Computed values

- AlBe₂ZnLiS₅ (#36): r²SCAN+rVV10 volume 17.3 Å³ per atom
- parkerite (Bi₂Ni₃S₂), (001) facet: PET-MAD, on structures that it relaxed and DFT didn't (remark: on (001), next to Ni) barrier to splitting gaseous H2 by a learned potential, which relaxed the structures 1.07 eV, transition-state energy for splitting H2 by a learned potential, which relaxed the structures 1.07 eV, energy of H2's fragments side by side by a learned potential, which relaxed the structures 1.00 eV
- AuAlO2 (R-3m): r2SCAN density 9.56 g/cm³, cohesive energy 5.24 eV/atom
- CuZn2Si4BN8 (Pmn21): HSE06 calculated band gap 3.85 eV
- FeNdSi (#129): r²SCAN+rVV10 volume 19.4 Å³ per atom
- SrBa₃Ge₂ (110) surface (#26): r2SCAN surface energy 0.52 J/m²
- BaAl2Ge2 (Pnma), (001) surface: r2SCAN adsorption energy of whole NH3 in r2SCAN -0.68 eV
- Be₃Ac₄O₉ (#4): r2SCAN density 7.93 g/cm³, cohesive energy 6.53 eV/atom
- NbLi₅O₅ (#12), N_O: the study of a defect (r²SCAN, along one configuration coordinate) defect's Huang-Rhys factor 21.1, room-temperature width of the acceptor's emission band 0.78 eV
- Ga₈Cu₇Se₁₆ (#81): RPBE (remark: −0.90 eV on another face) adsorption energy of H less that of OH by RPBE -0.50 eV
- Co₄MnHf (#216), double counting: fixed, kelvin: 600: r²SCAN+DMFT at 600 K with a fixed double counting, paramagnetic paramagnet's gap by DMFT 0.0 eV, paramagnet's largest lasting local moment along one axis by DMFT 3.60 μB, largest instantaneous local moment along one axis by DMFT 3.76 μB
- GaSiTe (#166): the study of doping limits (r²SCAN+rVV10, against HSE06's band edges) p-type doping limit above the valence-band top -0.87 eV, n-type doping limit below the conduction-band bottom 0.25 eV
- SrSn2Se5 (Pbam), (201) surface: r²SCAN+rVV10 surface energy 0.39 J/m²
- In₃Pd₄Ti (#59): r2SCAN bulk modulus 140 GPa
- PtEr (#194): r²SCAN with the RPA's correction mean energy of a set of vacancies with the RPA's correction 2.18 eV
- Mo₃TiN₃ (#221): a learned potential, on a structure that the potential relaxed and DFT didn't volume by a learned potential, on a structure that it relaxed and DFT didn't 10.65 Å³ per atom, formation energy by a learned potential, on a structure that it relaxed and DFT didn't -0.724 eV per atom, energy above rivals by a learned potential, on a structure that it relaxed and DFT didn't 50 meV per atom